compound  symmetry  system  theory  result
NiAl6  R-3  neutral Ni-on-Al antisite, 63-atom cell  r²SCAN  near-Fermi-level density of states (DOS, window half-width ≈ 0.4 eV) 0.366 states/eV per atom
Nb2Ru3Al(101) surface  P4/mmm, no. 123  11.7-Å-thick slab  r2SCAN+SOC  near-Fermi-level density of states (DOS, window half-width ≈ 0.2 eV) 0.527 states/eV per atom
CrNi3  P4/mmm, no. 123  Pt_Ni (next to 12 Ni), 1 out of 27  HSE06  near-Fermi-level density of states (DOS, window half-width ≈ 0.4 eV) 0.797 states/eV per atom
W2Mo13  P-1, no. 2  -  r²SCAN  near-Fermi-level density of states (DOS, window half-width ≈ 0.4 eV) 0.568 states/eV per atom
Tl2HgSiSe4  I-42m, no. 121  -  MACE-MPA-0 (machine-learned potential)  ΔHf -0.41 eV atom⁻¹
La2RhSi3  P6/mmm  neutral N interstitial, 24-atom cell  r²SCAN  near-Fermi-level density of states (DOS, window half-width ≈ 0.4 eV) 0.388 states/eV per atom
Ag2CdSnTe3Se  Cm  -  PET-OMat-S+D3(BJ) (machine-learned potential)  volume 31.7 A^3/atom
Sn3PtS4Se4  Pm, no. 6  neutral V_S (site 1 of 4), cell size N_atoms = 24  optB88-vdW  computed largest eigenvalue gap in the neighborhood of the Fermi level 0.699 eV; computed HOMO-LUMO gap 0.699 eV